- BaSn2Te3 (space group P-3m1, No. 164): DFT (r2SCAN) electron effective mass m* 0.20 mₑ
- In4AlP3As2 (space group I-4m2, No. 119): SG4 electron effective mass m* 0.05 mₑ
- P2S3 (space group Pmn21), sheet, 1 layer: r2SCAN+D3(BJ) electron effective mass m* 0.98 mₑ
- YSiTe3 (space group P-31m, No. 162), nanosheet, thickness 1 layer: v2-sregTM electron effective mass m* 0.40 mₑ
- K4SnPbSe2Te2 (space group Pm): hybrid DFT (HSE06) electron effective mass m* 0.36 mₑ
- La2TaNbO8 (space group Cm): DFT (PBEsol) electron effective mass m* 1.07 mₑ
- PtSnMoS6 (space group P312): r2SCAN+rVV10 (remark: doubtful: the gap is so narrow that the bands may be inverted) electron effective mass m* 0.74 mₑ
- Ba4SrCa3Te8 (space group R-3m, No. 166): r2SCAN+rVV10 (remark: doubtful: the result may have an error that comes from the set-up or the analysis) electron effective mass m* 0.38 mₑ